Computed values

| crystal | symmetry | system | method | remark | result |
|---|---|---|---|---|---|
| B2 CoFe | Pm-3m | (110) surface, 9.9 Å film | DFT (PBE) | doubtful: it includes the strain energy of another functional's geometry | surface energy γ 2.26 J/m² |
| monoclinic As1 S2 Se1 Tl3 | Cm, monoclinic | - | PET-MAD-S 1.6 (machine-learned potential) | - | atomic volume 28.6 Å³/atom |
| ZrSnSe2Te2 | Pm | - | PBE+D3(BJ) | - | density of states N(E) averaged over approximately EF ± 0.2 eV 0.288 states/eV per atom |
| monoclinic In1 P1 S4 | C2, monoclinic | substitutional As on the S site (As_{S}) (site 1 of 2), +0.75% equibiaxial strain parallel to (100), As doping level 12.5% | DFT (PBEsol) | - | a-axis lattice constant 8.036 Å; b lattice parameter 9.022 Å; unit-cell edge length c 5.657 Å; average distance from the dopant site to its nearest neighbor 2.303 Å; ΔV/V (per-atom volumes) 0.433 % |